Simulation summary

At the DFT-PBEsol level, rocksalt ScN (space group Fm3̄m) shows a density of states within about 0.2 eV of the Fermi level of 0.029 states/eV per atom, a shear modulus (Hill average) of 167.7 GPa, a Young's modulus (Hill average) of 399.2 GPa, an elastic constant C11 of 431.4 GPa, an elastic constant C12 of 106.2 GPa and an elastic constant C44 of 171.2 GPa. At the DFT-PBE level, orthorhombic PtCoRuSi₆ (space group Imm2) (+1% biaxial strain in the (100) plane) shows a density of states within about 0.2 eV of the Fermi level of 0.392 states/eV per atom, an energy relative to the unstrained cell of 1.659 meV/atom and a mean in-plane stress, positive in tension of 1.694 GPa. At the SCAN level, orthorhombic Pb₂Ni (space group Pnnm) (on the lattice of NiSb2) shows a density of states within about 0.2 eV of the Fermi level of 0.530 states/eV per atom. At the WC level, L11 CuPt (remark: doubtful) shows a density of states within about 0.2 eV of the Fermi level of 0.405 states/eV per atom. According to DFT-PBE, cubic Pd₃Au (space group Pm3̄m) (on the lattice of AuCu3) (remark: doubtful) has a density of states within about 0.2 eV of the Fermi level of 1.108 states/eV per atom. At the DFT-PBE level, monoclinic Fe₃MnB₄ (space group Pm) (+1% biaxial strain in the (001) plane) shows a density of states within about 0.2 eV of the Fermi level of 0.605 states/eV per atom, a spin polarisation near the Fermi level of -67.43 % and a largest spin moment on one atom of 1.674 μB. According to DFT (LDA), cubic Ga₆Ca (space group Pm3̄m) has a density of states within about 0.2 eV of the Fermi level of 0.245 states/eV per atom. According to DFT (LDA), cubic AlAg₂Li (space group Fm3̄m) has a density of states within about 0.2 eV of the Fermi level of 0.261 states/eV per atom and a mean Fermi velocity of 12.43 10⁵ m/s. According to AM05, hexagonal Mo₂WTaC₄ (space group P6̄m2) (+3% uniaxial strain along [1-100]) has a density of states within about 0.2 eV of the Fermi level of 0.305 states/eV per atom. At the DFT (LDA) level, hexagonal RuNb (space group P6̄m2) shows a density of states within about 0.2 eV of the Fermi level of 1.084 states/eV per atom and a mean Fermi velocity of 4.304 10⁵ m/s. According to optB88-vdW, orthorhombic Ni₂Mn₂N (space group Cmmm) has a density of states within about 0.2 eV of the Fermi level of 0.741 states/eV per atom, a spin polarisation near the Fermi level of -26.28 % and a largest spin moment on one atom of 2.661 μB. According to WC, rock-salt TiN (space group Fm-3m) has a density of states within about 0.2 eV of the Fermi level of 0.409 states/eV per atom and a mean Fermi velocity of 7.246 10⁵ m/s. At the DFT-PBEsol level, trigonal Co₂RuSi₆ (space group P3̄m1) (+2% biaxial strain in the (11-20) plane, other dimensions held) shows a density of states within about 0.2 eV of the Fermi level of 0.385 states/eV per atom and a mean in-plane stress, positive in tension of 7.662 GPa. At the DFT-PBE level, Ta5SbAs3 (space group Cm) (+2% biaxial strain in the (001) plane, other dimensions held) shows a density of states within about 0.2 eV of the Fermi level of 0.372 states/eV per atom. At the DFT (LDA) level, trigonal ReTaS₂Se₂ (space group P3m1) shows a density of states within about 0.2 eV of the Fermi level of 0.789 states/eV per atom. According to DFT-PBEsol, trigonal Co₂Ir (space group P3̄m1) (-2.4% uniaxial strain along [0001]) (remark: not the ground state) has a density of states within about 0.2 eV of the Fermi level of 1.329 states/eV per atom, a mean Fermi velocity of 3.254 10⁵ m/s, a spin polarisation near the Fermi level of -16.63 %, a largest spin moment on one atom of 1.565 μB, an energy relative to the unstrained cell of 9.858 meV/atom and a uniaxial stress, positive in tension of -10.83 GPa.